Calculated properties

Crystal, Symmetry, Case, Functional, Remark, Result
NiAl, Pm-3m, "Ru diffusing by the vacancy mechanism, starting from Ru_Al + V_Al, lowest-energy pair with Ru moved to the Ni site", optB86b-vdW on r2SCAN geometries, "the same calculation in r2SCAN missed its lab check; a lower, disordered structure isn't counted; an upper bound", extrinsic diffusion activation energy (fixed vacancy concentration) 1.69 eV
Si (Fd-3m) substitutionally doped with 1.5×10²¹ cm⁻³ Zn (3.12 at.%), -, "non-SOC calculation, ordered array of neutral impurities, host at its undoped r2SCAN lattice constants", r2SCAN, "the same calculation in HSE06 missed its lab check; the band is ill-defined at some k-points; the mass is rough, as the band is strongly mixed", hole conductivity effective mass 0.459 m_e; plasma energy E_p without background dielectric screening 3.05 eV
[Sb(O₂)(OH)₅]2- (solvent: water), -, "octahedral, singlet, ligand bound by 1 O; ligand, in any protonation state: peroxide", ωB97M-V/SMD//B3LYP-D4 with 12 explicit outer waters, -, Σq_IAO(outer H2O) -0.63 e
a-GaZnO (Ga:Zn = 5:1), -, "O atom (bonded to 2 Ga and 1 Zn; 3.86 Å from the defect) at interstitial H (charge -1; as H on metal; nearest metals Zn at 1.6 Å, Ga at 1.7 Å, Ga at 3.0 Å, Ga at 3.1 Å and Ga at 3.6 Å)", HSE06 on r2SCAN geometries, such values missed their lab check; a learned potential made the glass; usually not the lowest form at this charge, ¹⁷O quadrupole coupling C_Q (eQV_zz/h) 4.11 MHz
CH₃CHOH adsorbed on C₆H₆-precovered Mo(110) with 1.7 C₆H₆ per nm², -, surface cell area 1.75 nm², rev-vdW-DF2, -, shortest C–Mo bond length between adsorbate and surface 2.34 Å; shortest H–Mo bond length between adsorbate and surface 2.11 Å; shortest O–Mo bond length between adsorbate and surface 2.26 Å; longest C-H bond length in the adsorbate 1.15 Å; r(C–C) within the adsorbate 1.52 Å; C–O bond length in the adsorbate 1.50 Å
"GaN(0001), with NH2 on three in four of the top Ga atoms and NH3 on the rest", -, "etch step *Ga + *NH2 + HBr(g) → *Ga-Br + NH3(g) (HBr turning NH2 into NH3), 1.05 nm² cell", rev-vdW-DF2//r2SCAN+rVV10, not checked against measurements; the polar slab has an unscreened field, "most favorable ΔE_r among the sites examined, with reactants and products both at infinite separation -1.23 eV; energy of the adsorbed products relative to the separated reactants, before desorption -0.69 eV"
α-quartz SiO₂, -, "complex formed by a Sn dopant on a Si site and a S dopant on an O site (Sn_Si–S_O), charge +3, spin 1/2, about C1 symmetry, nucleus: O with 2 Si at 1.61 to 1.62 Å, 2.97 Å from the atom with the most spin", HSE06, -, isotropic hyperfine parameter a for ¹⁷O -11.5 MHz; anisotropic ¹⁷O hyperfine coupling constant b (A∥ = a + 2b) -3.73 MHz; ¹⁷O quadrupolar coupling constant C_Q -5.37 MHz; asymmetry parameter η 0.13; ∫(ρ↑ − ρ↓) dV over the atom's Voronoi cell 0.027 electrons; PAW-sphere s spin population of the atom 0.001 electrons
the reactant complex of the gas-phase ligand exchange WOF4 + SiCl(CH3)3 → WOClF3 + SiF(CH3)3, -, singlet, PW6B95-D3(BJ)//ωB97X-D3(BJ), not checked against measurements, 298 K enthalpy referenced to the isolated reactants -45.4 kJ mol⁻¹